Computed values

## Np₂Rh₂In in P4/mbm, #127, (100) face, 3.7 Å film
MACE-MPA-0 (machine-learned potential) results
specific surface energy: 1.35 J m⁻²

## MgSnFeF6 in C2, (100) surface, 5.3 Å film
HSE12s results
remark: doubtful: it includes the strain energy of another functional's geometry
specific surface energy: 0.30 J m⁻²

## ordered Hg₀.₄Zn₀.₆Te in I4̄m2, #119, (100) face, 4.4 Å film
r²SCAN results
remark: doubtful: it includes the strain energy of another functional's geometry
specific surface energy: 0.19 J m⁻²

## Al4PAs3 in P3m1, (11-20) surface, 7.9 Å film
PET-OMat-S (machine-learned potential) results
specific surface energy: 0.65 J m⁻²